First-principles data

* perovskite MnTiO₃, (001) facet, film 10.2 angstroms in thickness: DFT-r2SCAN (remark: not the ground state) valence band maximum below the vacuum level 5.3 eV
* Cu2CdGeS3Te [Cm], (010) surface, 15.8 Å film: WC valence band maximum below the vacuum level 5.4 eV
* Al4N2PAs [P3m1], (11-20) surface, 7.0 Å film: DFT-r2SCAN valence band maximum below the vacuum level 5.3 eV
* SrGe2As2 [R-3m], sheet, 2 layers: r²SCAN+rVV10 valence band maximum below the vacuum level 4.2 eV
* orthorhombic Hg₃SSe₂ [No. 36], (100) facet, film 12.8 angstroms in thickness: DFT-HSE06 valence band maximum below the vacuum level 5.9 eV
* orthorhombic BaLaNO [No. 29], (100) facet, film 11.1 angstroms in thickness: DFT-r2SCAN valence band maximum below the vacuum level 2.0 eV
* hexagonal NpCl₃ [No. 176], (0001) facet, film 6.3 angstroms in thickness: DFT-PBEsol valence band maximum below the vacuum level 4.3 eV
* Cs2WO2F4 [C2/m], (010) surface, 6.1 Å film: r²SCAN+rVV10 valence band maximum below the vacuum level 5.5 eV
* hexagonal SrAuP [No. 187], (112̄0) facet, film 6.4 angstroms in thickness: DFT-r2SCAN valence band maximum below the vacuum level 3.8 eV
* monoclinic LaAsP [No. 14], (001) facet, film 10.1 angstroms in thickness: DFT-r2SCAN valence band maximum below the vacuum level 3.4 eV
* trigonal TaTi₂O₆ [No. 162], (112̄0) facet, film 9.9 angstroms in thickness: DFT-r2SCAN valence band maximum below the vacuum level 4.3 eV
* rhombohedral CdSnCl₆ [No. 148], (101̄0) facet, film 9.0 angstroms in thickness: DFT-PBEsol valence band maximum below the vacuum level 7.4 eV
* tetragonal ordered HgSe₀.₂Te₀.₈ [No. 82], (100) facet, film 10.2 angstroms in thickness: DFT (LDA) valence band maximum below the vacuum level 5.4 eV
* tetragonal NaMg₂AlS₄ [No. 121], (100) facet, film 9.0 angstroms in thickness: HISS valence band maximum below the vacuum level 7.0 eV
* H2HgNCl [Pmma], sheet, 2 layers: DFT (LDA) valence band maximum below the vacuum level 7.9 eV
* monoclinic La₂GaN₃ [No. 15], (001) facet, film 11.9 angstroms in thickness: MS-B86bl valence band maximum below the vacuum level 3.7 eV
* monoclinic Al₂O₃ [No. 14], (010) facet, film 12.0 angstroms in thickness: DFT-HSE06 valence band maximum below the vacuum level 8.4 eV
* orthorhombic Pb₂SBr₂ [No. 63], 2D sheet, 2-layer: mBEEF valence band maximum below the vacuum level 5.7 eV
* Ca4ZnO5 [I4], (100) surface, 11.0 Å film: MS1 valence band maximum below the vacuum level 4.0 eV
* monoclinic CsNaZnS₂ [No. 15], (001) facet, film 8.2 angstroms in thickness: DFT-HSE06 valence band maximum below the vacuum level 4.9 eV
* monoclinic LaScO₃ [No. 11], (001) facet, film 19.2 angstroms in thickness: r²SCAN+rVV10 valence band maximum below the vacuum level 5.5 eV
* Cs3K2AgSb2 [R-3m], (11-20) surface, 9.3 Å film: DFT-r2SCAN valence band maximum below the vacuum level 2.6 eV
* 4H-Ge [No. 194], (101̄1) facet, 10.9 Å film with H-terminated surfaces: vdW-DF2 valence band maximum below the vacuum level 4.8 eV
* RbScTe2 [P63/mmc], (11-20) surface, 6.4 Å film: DFT-r2SCAN valence band maximum below the vacuum level 4.2 eV
* BaSiF6 [Fm-3m], (110) surface, 6.0 Å film: r²SCAN-L valence band maximum below the vacuum level 7.8 eV
* CsTiTe2 [C2/c], (001) surface, 8.8 Å film: DFT (LDA) valence band maximum below the vacuum level 4.2 eV
* orthorhombic SrCa₂Te₃ [No. 71], (001) facet, film 13.6 angstroms in thickness: DFT-HSE06 valence band maximum below the vacuum level 4.9 eV
* monoclinic InAlPSb [No. 9], (010) facet, film 4.2 angstroms in thickness: DFT-r2SCAN valence band maximum below the vacuum level 5.6 eV
* orthorhombic In₂AlAs₃ [No. 36], (110) facet, film 4.1 angstroms in thickness: DFT-r2SCAN valence band maximum below the vacuum level 5.7 eV
* Ba4SiCl4 [C2/m], (110) surface, 13.2 Å film: DFT-HSE06 valence band maximum below the vacuum level 2.9 eV
* Tl4InBr5 [I4/m], (110) surface, 7.3 Å film: DFT-r2SCAN valence band maximum below the vacuum level 5.1 eV
* tetragonal ScAgTe₂ [No. 113], (001) facet, film 9.1 angstroms in thickness: HISS+SOC valence band maximum below the vacuum level 6.0 eV